Calculated properties

crystal, case, method, remark, X-ray absorption onset E_onset at the O K edge (0.25 Mb criterion) [eV], O K-edge absorption centroid position in the 528–548 eV window [eV], "X-ray absorption peak energy Ep (O K edge, 1st of 2 peaks) [eV]", O K-edge absorption peak energy (2nd of 2 peaks) [eV]
InGaZnO₄ in the amorphous phase, "O atom (neighbours In at 2.06 Å (which has 4 O), Zn at 2.16 Å (5 O), In at 2.21 Å (6 O), In at 2.24 Å (6 O)), quenched, defect-free, sample ID 8, 1 eV broadening applied, energy calibrant: measured ZnO peak", r²SCAN with a full core hole, such values missed their lab check; a learned potential made the glass, 531.32, 538.30, 533.3, 537.9